Calculated properties

C1 Si1 (space group F-43m), compressed along the [111] axis, cell otherwise free to relax | GGA-PBEsol (remark: not checked against measurements) | ideal compressive strength (first maximum of the true stress): 114.5 GPa | nominal compressive strain at the stress maximum: 24 %